Task: estimate the DFT-HSE06 result for In7 La4 Li2 Mg1 Pt2 (P1, no. 1) (remark: doubtful: it includes the strain energy of another functional's geometry).
Answer: energy of mixing ΔE_mix (reference states: Mg4La2PtLi and In4La2PtLi, both in space group Amm2) -10.48 meV per atom

Task: estimate the DFT-PBEsol result for Ga3 Rh1 Sc3 Si2(10-10) surface (P-62m, no. 189) (slab thickness = 17.0 Å).
Answer: surface energy per unit area 1.50 J/m²

Q: What does r²SCAN+rVV10 give for Mn1 Ni3 Rh3 Ta1 (Amm2, no. 38)?
A: The calculated energy gap is 0.00 eV.

Q: What does PET-MAD-S 1.6 (machine-learned potential) give for a neutral lanthanum antisite on the ruthenium site in As2 La1 Rh1 Ru1 (I-4m2, no. 119) (25-atom supercell, referenced to the pure elements)?
A: The E_f is 1.19 eV.